| Compound | System | Theory | Remark | Result |
|---|---|---|---|---|
| MeCHO adsorbed on α-cristobalite SiO2(101) with 2.4 OSiMe3 and 2.4 OH per nm² | coverage 0.61 per nm², reacted: C3H7O (with CH3 from the surface, on Si) | rev-vdW-DF2//r2SCAN+rVV10 | not checked against measurements; one of several forms of this termination; other products may be lower | adsorption energy of the reacted state relative to the gas-phase molecule (negative if exothermic) -1.79 eV |
| reduced-density amorphous InGaZnO4 (ρ = 4.75 g cm⁻³) | H atom (of a hydroxyl; nearest O at 0.966 and 2.65 Å; its O has Ga at 1.89 Å (which has 4 O), Zn at 2.02 Å (4 O)) at an O vacancy holding two H (charge +2; as one H on metal and a hydroxyl; the missing O was bonded to 2 In and 1 Zn; nearest metals In at 2.0 Å, Zn at 2.5 Å, Zn at 2.8 Å, Zn at 3.7 Å and Ga at 4.0 Å) | r²SCAN | such values missed their lab check, which had only other elements; a learned potential made the glass; includes a lasting rearrangement of the glass | ²H quadrupole coupling constant C_Q 0.299 MHz; ηQ 0.05 |